Compound, Symmetry, System, Functional, Remark, Result
MgLa2Co2, No. 65, +1.2% uniaxial strain along [001], SevenNet-l3i5 (machine-learned potential), doubtful: it relaxed to a cell whose proportions differ from the given one's by over 8%, "energy relative to the unstrained cell 0.436 meV/atom; uniaxial stress, positive in tension 0.489 GPa"
ScInPbCl6, P312, +1% uniaxial strain along [0001], OFR2, -, "energy relative to the unstrained cell 0.462 meV/atom; uniaxial stress, positive in tension 0.111 GPa"
Y3Sc2SiTe5, C2/m, -1.6% biaxial strain in the (010) plane, PET-OMat-S (machine-learned potential), -, "energy relative to the unstrained cell 6.314 meV/atom; mean in-plane stress, positive in tension -2.218 GPa"
Hf2Ti2MoIr3, No. 119, -0.5% biaxial strain in the (001) plane, DFT (r2SCAN), -, "energy relative to the unstrained cell 1.213 meV/atom; mean in-plane stress, positive in tension -2.072 GPa"
NbW3Ni4Ge4, No. 6, -0.75% biaxial strain in the (001) plane, SevenNet-l3i5 (machine-learned potential), -, "energy relative to the unstrained cell 0.934 meV/atom; mean in-plane stress, positive in tension -1.465 GPa"
ilmenite-type ZnSnO3, R-3, -3% uniaxial strain along [0001], CHGNet 0.3.0 (machine-learned potential), -, "energy relative to the unstrained cell 3.235 meV/atom; uniaxial stress, positive in tension -2.903 GPa"
C10H8N6, No. 14, +2.25% shear strain between [100] and [010], PET-MAD-S 1.6+D3(BJ) (machine-learned potential), -, energy relative to the unstrained cell 0.115 meV/atom; shear stress 0.171 GPa
Pb3CdSe4, No. 123, -2% biaxial strain in the (100) plane, DFT (PBEsol), -, "energy relative to the unstrained cell 6.964 meV/atom; mean in-plane stress, positive in tension -2.110 GPa"
Sc2CoGaGe, No. 12, -3% uniaxial strain along [100], MACE-MPA-0 (machine-learned potential), -, "energy relative to the unstrained cell 5.786 meV/atom; uniaxial stress, positive in tension -3.724 GPa"
ordered Mg0.5Zn0.5O, No. 156, -1.5% uniaxial strain along [11-20], DFT (r2SCAN), -, "energy relative to the unstrained cell 1.085 meV/atom; uniaxial stress, positive in tension -1.893 GPa"
AgIn5, No. 65, +0.8% biaxial strain in the (100) plane, PET-OMat-S (machine-learned potential), doubtful: it relaxed to a cell whose proportions differ from the given one's by over 8%, "energy relative to the unstrained cell 0.387 meV/atom; mean in-plane stress, positive in tension 0.296 GPa"
In6AsP5, No. 157, +4.5% shear strain between [11-20] and [1-100], DFT (PBEsol), -, energy relative to the unstrained cell 5.026 meV/atom; shear stress 1.385 GPa
Sc3IrZn2, No. 139, +1% biaxial strain in the (001) plane, PET-OMat-S (machine-learned potential), -, "energy relative to the unstrained cell 1.525 meV/atom; mean in-plane stress, positive in tension 1.375 GPa"
Pb6STe5, No. 12, +1% biaxial strain in the (010) plane, GFN1-xTB (tight binding), -, "energy relative to the unstrained cell 2.947 meV/atom; mean in-plane stress, positive in tension 1.617 GPa"
Ni3Pd3InSn, No. 6, "+2% biaxial strain in the (010) plane, other dimensions held", MACE-MPA-0 (machine-learned potential), -, "energy relative to the unstrained cell 10.09 meV/atom; mean in-plane stress, positive in tension 5.119 GPa"
Ru7Co, No. 225, "+1.6% biaxial strain in the (001) plane, other dimensions held", GFN1-xTB (tight binding), -, "energy relative to the unstrained cell 11.79 meV/atom; mean in-plane stress, positive in tension 7.149 GPa"
Sr5CaO6, No. 12, -1% biaxial strain in the (010) plane, rigid-ion Morse (force field), -, "energy relative to the unstrained cell 1.566 meV/atom; mean in-plane stress, positive in tension -1.547 GPa"
GeSi5, No. 156, -2.4% uniaxial strain along [11-20], DFT (r2SCAN), -, "energy relative to the unstrained cell 6.897 meV/atom; uniaxial stress, positive in tension -4.506 GPa"
ordered PtSe0.125S0.875, No. 1, -1.6% uniaxial strain along [010], DFT (r2SCAN), -, "energy relative to the unstrained cell 2.001 meV/atom; uniaxial stress, positive in tension -2.244 GPa"
AgCuO2, No. 14, +1.8% shear strain between [100] and [010], DFT (PBEsol), -, energy relative to the unstrained cell 0.484 meV/atom; shear stress 0.767 GPa
SrLaAgSe3, No. 12, +0.75% biaxial strain in the (010) plane, DFT (r2SCAN), -, "energy relative to the unstrained cell 0.773 meV/atom; mean in-plane stress, positive in tension 0.625 GPa"
Ga6NP5, P3m1, +0.5% biaxial strain in the (0001) plane, SCAN+rVV10, -, "energy relative to the unstrained cell 0.834 meV/atom; mean in-plane stress, positive in tension 1.021 GPa"
SnGe4Si7, No. 8, -2% biaxial strain in the (010) plane, DFT (LDA), -, "energy relative to the unstrained cell 10.20 meV/atom; mean in-plane stress, positive in tension -3.780 GPa"
Fe2Pd3Pt2Ni, No. 38, -3% uniaxial strain along [010], DFT (PBEsol), doubtful, energy relative to the unstrained cell 11.50 meV/atom